First-principles data

orthorhombic K₂GaAlO₄ (Pbca, No. 61) by r²SCAN → formation energy from the elements -2.43 eV/atom
rhombohedral TiNbO₂ (R3̄m, No. 166) by r²SCAN → formation energy from the elements -2.49 eV/atom
cubic SrLaAlSiO₆ (F4̄3m, No. 216) by HSE06 → formation energy from the elements -3.18 eV/atom
Zn2Al2SbAsTe2 (P21) by r²SCAN → formation energy from the elements -0.48 eV/atom
orthorhombic YRuBe₂B₂ (Pbam, No. 55) by r²SCAN → formation energy from the elements -0.37 eV/atom
K2Pd3Te4 (P6222) by HSE06 → formation energy from the elements -0.80 eV/atom
triclinic ZnSnP₂O₇ (P1̄, No. 2) by HSE06 → formation energy from the elements -2.02 eV/atom
tetragonal Th₅Sb₃ (P4/mmm, No. 123) by r²SCAN → formation energy from the elements -0.78 eV/atom
monoclinic Y₄Cr₂NbSbO₁₄ (C2/m, No. 12) by r2SCAN+U → formation energy from the elements -3.06 eV/atom
triclinic Cu₂InAlSeS₃ (P1, No. 1) by r2SCAN+rVV10 → formation energy from the elements -0.76 eV/atom
monoclinic Y₃CCl (C2/m, No. 12) by r²SCAN → formation energy from the elements -0.96 eV/atom
triclinic Pb₇Sb₂F₂₀ (P1̄, No. 2) by r2SCAN+rVV10 → formation energy from the elements -2.55 eV/atom
hexagonal Hf₈Ti₃Ta₅Al₁₂ (P6mm, No. 183) by r²SCAN → formation energy from the elements -0.44 eV/atom
ZnGa2SnP4 (I-4) by r2SCANh → formation energy from the elements -0.41 eV/atom
monoclinic PbTeO₄ (lead(II) tellurate) (P2₁/c, No. 14) by r²SCAN → formation energy from the elements -1.15 eV/atom
monoclinic FeNiSi₂ (P2₁, No. 4) by r²SCAN → formation energy from the elements -0.39 eV/atom
rhombohedral LiIn₂GeSb (R3m, No. 160) by r2SCAN+rVV10 → formation energy from the elements -0.25 eV/atom
cubic PtGa₄ (Im3̄m, No. 229) by revTPSS → formation energy from the elements -0.06 eV/atom
orthorhombic PbS (lead monosulfide) (Cmcm, No. 63) by optB86b-vdW → formation energy from the elements -0.56 eV/atom [lab value: PbS (rocksalt, Fm-3m): formation enthalpy = -98.3 kJ/mol (300 K)]
monoclinic IrTe₃ (P2₁/c, No. 14) by r2SCAN+rVV10 → formation energy from the elements -0.28 eV/atom
tetragonal CaCu₄Si₃ (P4/mmm, No. 123) by r²SCAN → formation energy from the elements -0.25 eV/atom
InGa2P3 (Imm2) by r2SCAN+rVV10 → formation energy from the elements -0.45 eV/atom
rhombohedral NiPtRh₂O₆ (R3, No. 146) by r2SCAN+U → formation energy from the elements -0.94 eV/atom
rhombohedral BeB₂O₄ (R3̄, No. 148) by r²SCAN → formation energy from the elements -2.71 eV/atom